Computed values

Formula; Space group; Case; Theory; Remark; Result; measured
LuPd2Si2; I4/mmm; neutral Pd interstitial, 25-atom cell; HISS; -; density of states N(E) averaged over approximately EF ± 0.4 eV 0.335 states/eV per atom; -
Al6CoRh2Ru3; C2/m; -; AM05; doubtful: the average over energy may be far from the value at the Fermi level itself, and can even change the other way; density of states N(E) averaged over approximately EF ± 0.4 eV 0.502 states/eV per atom; -
calcium orthostannate; Pbam; Hf_Sn, substitution level 1/4; HSE; -; "calculated widest DOS gap near the Fermi level EF 4.586 eV; calculated gap between the highest occupied and lowest unoccupied levels 4.586 eV"; undoped Ca2SnO4 (Pbam): band gap = 5.05 eV
SnPb2SSe2(11-20) slab; P-3m1; film thickness 6.3 Å; LDA; doubtful: it includes the strain energy of another functional's geometry; surface formation energy 0.66 J m-2; -
In2Ga2N3As; Cm; (010) surface, 3.4 Å film; HSE; -; ionisation energy 5.95 eV; -
ordered Hg0.75Zn0.25Se0.5Te0.5; R3m; neutral Va_Hg (site 3 of 3), 32-atom supercell; HSE; -; calculated gap between the highest occupied and lowest unoccupied levels 0.000 eV; -
SnGa2La5; I4/mcm; neutral Sn_Ga, 32-atom supercell, elemental reference states; HSE; doubtful: it includes the strain energy of another functional's geometry; formation enthalpy -0.64 eV; -
Co3ZrSi2; P6/mmm; Ge_Si, substitution level 1/12; GGA-PBEsol; -; density of states N(E) averaged over approximately EF ± 0.4 eV 0.692 states/eV per atom; -
Heusler InCu2Ce; -; Fe_Cu, substitution level 1/16; GGA-PBEsol; doubtful; "spin polarisation near the Fermi level -25.82 %; net spin magnetisation per cell 0.149 μB"; -
Hg2MgSe3; Imm2; -; GGA-PBEsol; -; B0 49 GPa; -
ordered Sn3SbTe0.5Se1.5; P-1; neutral Va_Sn (next to 3 Sb and 3 Se), 36-atom supercell; GGA-PBEsol; -; density of states N(E) averaged over approximately EF ± 0.4 eV 0.481 states/eV per atom; -
Ga3B2As5; Imm2; neutral Va_As (next to 1 B), 50-atom supercell; r²SCAN; doubtful: the result may have an error that comes from the set-up or the analysis; mean radial displacement of the defect's first coordination shell (positive outward) 0.414 Å; -
LaRh2GaGe; I4mm; neutral Ga-on-Ge antisite, 25-atom cell; HSE; -; density of states N(E) averaged over approximately EF ± 0.4 eV 0.389 states/eV per atom; -
ordered Sn0.5Ge0.5Se0.5Te0.5(010) slab; Cc; film thickness 8.4 Å; HSE; -; ionisation energy 4.90 eV; -
BiCuBa; P-6m2; neutral Va_Bi, 24-atom supercell, elemental reference states; LAK; doubtful: it includes the strain energy of another functional's geometry; formation enthalpy 2.92 eV; -
Al2MgBa2As4; C2/m; -; GGA-PBEsol; -; heat of formation -0.83 eV per atom; -
ordered Ge0.5SiSn0.5C; Pmm2; N_C (next to 4 Si), substitution level 1/8; GGA-PBEsol; -; density of states N(E) averaged over approximately EF ± 0.4 eV 0.193 states/eV per atom; -
Au8Ga2Sb; C2/m; -; PET-OMAD-S (machine-learned potential); without LO-TO splitting; highest Γ-point phonon frequency 186 cm-1; -
ordered ScP0.25As0.25Sb0.5; Imma; -; GGA-PBEsol; -; mean atomic volume 21.7 Å^3/atom; -
PtSrSb(11-20) slab; P-6m2; film thickness 9.0 Å; HSE; -; density of states N(E) averaged over approximately EF ± 0.2 eV 0.549 states/eV per atom; -
CuCoO3; R-3; -; r²SCAN; -; "density of states N(E) averaged over approximately EF ± 0.2 eV 0.848 states/eV per atom; polycrystalline shear modulus in the Voigt-Reuss-Hill approximation 52.53 GPa; modulus of elasticity (Hill average) 146.4 GPa; c11 372.2 GPa; c12 193.5 GPa; c13 162.3 GPa"; -
AsSeCl; P3m1; -; HSE06+D3(BJ); -; mean atomic volume 22.9 Å^3/atom; -
arsenic pentasulfide; C2/c; Sn_As, substitution level 1/8; HSE06+D3(BJ); -; "calculated gap between the highest occupied and lowest unoccupied levels 1.196 eV; net spin magnetisation per cell 1 μB; highest spin moment of any atom 0.248 μB"; -
Sr3Al3SiGeNbO14; P3; -; SevenNet-0 (machine-learned potential); -; "polycrystalline shear modulus in the Voigt-Reuss-Hill approximation 44.68 GPa; modulus of elasticity (Hill average) 115.3 GPa; ω_max(Γ) of the simulation cell 962.5 cm-1; Hill-averaged Poisson ratio 0.290; aggregate compressional wave velocity VP 6.083 km/s; vt (polycrystal) 3.306 km/s"; -
Al4PtCa; Cmcm; -; GGA-PBEsol; -; Debye temperature from elastic wave velocities 381.3 K; -
Ga2InRuSc4; R-3m; Zr_Sc (14-fold site), substitution level 1/16; WC; -; density of states N(E) averaged over approximately EF ± 0.4 eV 0.506 states/eV per atom; -
Ga3ZnY4(100) slab; Imm2; film thickness 6.0 Å; GGA-PBEsol; -; surface formation energy 1.31 J m-2; -
La6SiGe2Se3; P-1; Sb_Ge, substitution level 1/6; r2SCAN+rVV10; -; substitutional energy -1.21 eV; -
Pd4La3; P21/m; neutral Va_Pd (next to 6 La and 3 Pd), 28-atom supercell; GGA-PBEsol; -; density of states N(E) averaged over approximately EF ± 0.4 eV 0.641 states/eV per atom; -
L21 AlRu2Nb; -; Mn_Nb, substitution level 1/8; rVV10; -; substitutional energy 0.96 eV; -
CoFe2Ge(110) slab; F-43m; film thickness 4.0 Å; HSE; -; calculated VBM–CBM gap 0.00 eV; -
NiPt2Ru3(010) slab; Cm; film thickness 5.4 Å; GGA-PBEsol; doubtful; "density of states N(E) averaged over approximately EF ± 0.2 eV 1.548 states/eV per atom; highest spin moment of any atom 0.670 μB"; -